[PBEsol] SnCo in P21/c: mean distance from the Co site to its 13 nearest neighbours = 2.839 Å